1. tetragonal GaAlWO6 [P-42_1m, No. 113], (100) surface plane, film thickness 9.2 Å: DFT (LDA) electron affinity 6.56 eV
2. fcc Ni, (001) surface plane, film thickness 7.0 Å: DFT-PBE mean distance to the nearest neighbour 2.444 Å, distance between the film's outermost nuclei 5.181 Å, shortest distance between two atoms 2.444 Å